DFT results

optB86b-vdW gives the (11-20) face of RbHS (R3m) (7.7 Å film) a computed bandgap of 2.59 eV.
HSE06 hybrid DFT gives CdPb3Ta4O14 (R-3m) a computed bandgap of 3.05 eV.
HSE06 hybrid DFT predicts that the (100) face of Pt4Ag (I4/m) (9.4 Å film) has a computed bandgap of 0.00 eV.
HSE06 hybrid DFT predicts that Y2PdGa (P4/mmm) has a computed bandgap of 0.00 eV.
HSE12 gives the (110) face of ordered Ga0.5Al0.5Bi (I-42d) (6.7 Å film) a computed bandgap of 0.47 eV.
rev-vdW-DF2 gives the (010) face of LaAs2 (P2_1/c) (6.8 Å film) a computed bandgap of 0.00 eV.
DFT (PBEsol) gives Zr3TiB2 (Cm) a computed bandgap of 0.00 eV.
HSE06 hybrid DFT predicts that the (001) face of Ni5Ga6 (Immm) (5.9 Å film) has a computed bandgap of 0.00 eV.
MS-B86bl predicts that the (001) face of Sr4IrPd (C2/c) (9.6 Å film) has a computed bandgap of 0.00 eV.
WC predicts that Mg4BiSbP2O12 (Amm2) has a computed bandgap of 3.42 eV.
HSE06 hybrid DFT predicts that BaZn3Ga (I4mm) has a computed bandgap of 0.00 eV.
HSE06 hybrid DFT gives the (100) surface of AmOCl (P4/nmm) (9.9 Å film) (remark: doubtful) a computed bandgap of 2.21 eV.
HSE06 hybrid DFT predicts that the (010) face of FrHPo (Amm2) (12.5 Å film) has a computed bandgap of 0.00 eV.
rev-vdW-DF2 gives Sb2AsTeSe (C2/m) a computed bandgap of 0.00 eV.
r2SCAN meta-GGA gives the (001) face of rutile-type PdF2 (P4_2/mnm) (5.2 Å film) a computed bandgap of 0.00 eV.
DFT (PBEsol) gives RbBrF (Fmmm) a computed bandgap of 2.25 eV.